First-principles data

AlCuSe₄Ti (I4̄, No. 82)
functional: SevenNet-l3i5+D3(BJ) (machine-learned potential)
compression modulus: 44 GPa

Al₂CuNi₂Pt (Amm2, No. 38)
functional: PET-OMat-S (machine-learned potential)
compression modulus: 162 GPa

Al₄MnNi₂Ru (P4/mmm, No. 123)
functional: GGA-PBEsol
compression modulus: 173 GPa

Ba₂P₃Pd₂Pt₂ (I4̄m2, No. 119)
functional: GGA-PBEsol
compression modulus: 115 GPa

Ba₄Co (Pm3̄m, No. 221)
functional: LDA
compression modulus: 24 GPa

Ta₄WZr₃ (P4/mmm, No. 123)
functional: PET-OMAD-S (machine-learned potential)
compression modulus: 132 GPa

Al₂LaY (Fm3̄m, No. 225)
functional: PET-OMat-S (machine-learned potential)
compression modulus: 56 GPa

N₂O₈SrTi (C2/c, No. 15)
functional: SevenNet-0+D3(BJ) (machine-learned potential)
compression modulus: 78 GPa

Co₅Ni₂PdPt₂ (P4/mmm, No. 123)
functional: MACE-MPA-0 (machine-learned potential)
compression modulus: 210 GPa

K₂O (dipotassium oxide) (Pnma, No. 62)
functional: GGA-PBEsol
compression modulus: 26 GPa

ILiO₂ (P4₂/ncm, No. 138)
functional: PBEsol+D3
compression modulus: 55 GPa

AsBePRb₄ (R3m, No. 160)
functional: PET-OMAD-S (machine-learned potential)
compression modulus: 16 GPa